First-principles data

## cubic scandium oxide (Ia-3), Al<sub>Sc</sub>–Al<sub>Sc</sub> center
r2SCAN results
trap level E<sub>t</sub> − E<sub>v</sub> (+/0): 0.20 eV
trap level E<sub>t</sub> − E<sub>v</sub> (0/−): 4.67 eV

## Sc<sub>2</sub>Cr<sub>4</sub>Si<sub>5</sub> (Ibam), (101)-oriented surface, outermost layer Si, subsurface Sc
r2SCAN results
mean in-plane tensile surface stress: 0.4 N/m

## ordered CdTe<sub>0.2</sub>S<sub>0.8</sub> (I-4m2), S<sub>Te</sub> defect, growth conditions most conducive to defect formation
r2SCAN+rVV10 with HSE06 band edges results
remark: Its formation energy is below zero at every Fermi level, so either the crystal takes up this defect in bulk, or a competing phase that would limit it isn't listed
defect formation energy E^f for a mid-gap Fermi level: -0.18 eV

## AgCu3V4O12 (Im-3), (100) surface, ending in half a plane of V over 4 O
r2SCAN results
shift of the outer V atoms toward the vacuum, relative to the slab midplane: -0.16 Å